Simulation summary

Q: What does r2SCAN give for Fe2ScV in P4/mmm?
A: The interband ε2 at 3 eV is 14 and the interband ε2 at 5 eV is 8.3.

Task: estimate the r2SCAN result for Ca2LaPt2 in P2_1/m.
Answer: interband ε2 at 3 eV 8.5 and interband ε2 at 5 eV 6.4

Q: What does r2SCAN give for Fe4Pd5Ag in P4/mmm?
A: The interband ε2 at 0.5 eV is 42, the interband ε2 at 0.75 eV is 26, the interband ε2 at 1 eV is 23, the interband ε2 at 1.25 eV is 24, the interband ε2 at 1.5 eV is 23 and the interband ε2 at 2 eV is 20.

Task: estimate the r2SCAN result for Ag2Pd in I4/mmm.
Answer: interband ε2 at 3 eV 8.7 and interband ε2 at 5 eV 4.0

Q: What does r2SCAN give for Si4Sr5 in C2/m?
A: The interband ε2 at 3 eV is 13 and the interband ε2 at 5 eV is 5.5.

Task: estimate the r2SCAN result for Yb in P6_3/mmc.
Answer: interband ε2 at 3 eV 7.5 and interband ε2 at 5 eV 1.4

Q: What does r2SCAN give for Ga2In2Sr in I4/mmm?
A: The interband ε2 at 0.5 eV is 52, the interband ε2 at 0.75 eV is 37, the interband ε2 at 1 eV is 17, the interband ε2 at 1.25 eV is 20, the interband ε2 at 1.5 eV is 25 and the interband ε2 at 2 eV is 20.

Q: What does r2SCAN give for Au4CuPd4 in I4/mmm?
A: The interband ε2 at 3 eV is 9.9 and the interband ε2 at 5 eV is 4.9.

Q: What does r2SCAN give for IrPtRh2 in Pmmm?
A: The interband ε2 at 0.5 eV is 319, the interband ε2 at 0.75 eV is 126, the interband ε2 at 1 eV is 71, the interband ε2 at 1.25 eV is 54, the interband ε2 at 1.5 eV is 43 and the interband ε2 at 2 eV is 30.

Task: estimate the r2SCAN result for Sc2RuInC in P4/mmm.
Answer: interband ε2 at 0.5 eV 21, interband ε2 at 0.75 eV 14, interband ε2 at 1 eV 16, interband ε2 at 1.25 eV 19, interband ε2 at 1.5 eV 21 and interband ε2 at 2 eV 17

Q: What does r2SCAN give for OPdY3 in Cmcm?
A: The interband ε2 at 0.5 eV is 59, the interband ε2 at 0.75 eV is 27, the interband ε2 at 1 eV is 21, the interband ε2 at 1.25 eV is 23, the interband ε2 at 1.5 eV is 21 and the interband ε2 at 2 eV is 15.

Q: What does r2SCAN give for AgRuY2 in Fm-3m?
A: The interband ε2 at 0.5 eV is 10, the interband ε2 at 0.75 eV is 35, the interband ε2 at 1 eV is 35, the interband ε2 at 1.25 eV is 29, the interband ε2 at 1.5 eV is 22 and the interband ε2 at 2 eV is 14.